Calculated properties

K4Pt2TeSe3 (Cm) was studied in MS2 (remark: doubtful: it includes the strain energy of another functional's geometry), where its alloy formation enthalpy from the Immm parent compounds K2PtTe2 and K2PtSe2 equals 10.76 meV atom⁻¹.